Computed values

* BaCa$_{3}$Zn$_{4}$Ge$_{4}$ (space group C2/m, monoclinic): r2SCAN meta-GGA lowest optical phonon at the zone centre (negative if imaginary) 62.85 cm⁻¹
* Si$_{5}$GeSn$_{4}$ (space group R3m, rhombohedral), pressure: 4 GPa: GGA-PBEsol lowest optical phonon at the zone centre (negative if imaginary) 34.13 cm⁻¹
* RaTiO3 (space group Pm-3m): r²SCAN+D3(BJ)-ATM lowest optical phonon at the zone centre (negative if imaginary) -293.0 cm⁻¹, mean electronic relative permittivity 6.214, long-wavelength refractive index (mean over directions) 2.493, birefringence (extraordinary less ordinary index) 0.000
* Al3PAs2 (space group Imm2), at 8 GPa: r2SCAN meta-GGA lowest optical phonon at the zone centre (negative if imaginary) 93.86 cm⁻¹, mean lattice thermal conductivity at 300 K 57.73 W/(m K), mean lattice thermal conductivity at 300 K with a single isotope of each element 57.73 W/(m K)
* RbKO (space group F$\bar{4}$3m, cubic): PET-OMat-S (machine-learned potential) lowest optical phonon at the zone centre (negative if imaginary) 124.8 cm⁻¹
* Zn$_{2}$SnSe$_{4}$ (space group I$\bar{4}$, tetragonal), pressure: 1.5 GPa: r2SCAN meta-GGA lowest optical phonon at the zone centre (negative if imaginary) 71.23 cm⁻¹, mean electronic relative permittivity 7.276, long-wavelength refractive index (mean over directions) 2.697
* SrTe (strontium telluride) (space group P6$_{3}$/mmc, hexagonal): GGA-PBEsol lowest optical phonon at the zone centre (negative if imaginary) 79.74 cm⁻¹
* NaBaYWO$_{6}$ (space group F$\bar{4}$3m, cubic): GGA-PBEsol lowest optical phonon at the zone centre (negative if imaginary) -104.1 cm⁻¹
* Ti$_{3}$Nb$_{3}$Au$_{2}$ (space group R32, rhombohedral): PET-MAD-S 1.6 (machine-learned potential) lowest optical phonon at the zone centre (negative if imaginary) 80.42 cm⁻¹
* TiSeTe (space group P6$_{3}$mc, hexagonal): r²SCAN+D3(BJ) lowest optical phonon at the zone centre (negative if imaginary) 16.79 cm⁻¹
* Ta$_{2}$GaC (space group R3m, rhombohedral): r2SCAN meta-GGA lowest optical phonon at the zone centre (negative if imaginary) 110.7 cm⁻¹
* L12 CoPd$_{3}$: EAM (force field) lowest optical phonon at the zone centre (negative if imaginary) 138.4 cm⁻¹
* ZnIn$_{2}$SnO$_{6}$ (space group R3, rhombohedral), under uniaxial strain of +2.4% in the [0001] direction, other dimensions fixed: GGA-PBEsol lowest optical phonon at the zone centre (negative if imaginary) 95.72 cm⁻¹
* Ti$_{6}$CN$_{5}$ (space group P$\bar{6}$m2, hexagonal): PET-OMat-S (machine-learned potential) lowest optical phonon at the zone centre (negative if imaginary) 77.47 cm⁻¹
* MgCu2SnSSe3 (space group Cm): GGA-PBEsol lowest optical phonon at the zone centre (negative if imaginary) 54.64 cm⁻¹
* Hg$_{2}$SeS (space group C2/m, monoclinic), with the lattice vectors of Pb$_{2}$SeS: GGA-PBEsol lowest optical phonon at the zone centre (negative if imaginary) -62.87 cm⁻¹